Formula; Symmetry; Case; Theory; Remark; a_iso(⁷³Ge) [MHz]; Uniaxial part (A∥ − A_iso)/2 of the Ge-73 hyperfine tensor [MHz]
zinc-blende Si0.5Ge0.5; -; P(Ge)-v(Si) associate, an ordered alloy, charge 0, spin 1/2, about Cs symmetry, nucleus: Ge with 3 Si at 2.41 to 2.50 Å, 3.64 Å from the atom with the most spin, mean of 2 alike; DD-PBE0 on HSE06 geometries; "rough, as it's sensitive to the k-mesh; the isotropic part lacks core polarization"; -24.2; -1.37
diamond-cubic germanium; Fd-3m, no. 227; v(Ge), at the measured lattice, charge -1, spin 1/2, about Cs symmetry, nucleus: Ge with 3 Ge at 2.49 Å, with the most spin; HSE06; "probably depends on the cell's size; sensitive to the k-mesh; rough, as it's sensitive to the k-mesh; the isotropic part lacks core polarization"; -181; -13.8